With r²SCAN+rVV10, we obtain for BF5Sn (space group #4) a magnetic moment of 0.00 μ_B/atom.
With r²SCAN, we obtain for BaLa7N14Zr6 (space group #148) a magnetic moment of 0.00 μ_B/atom.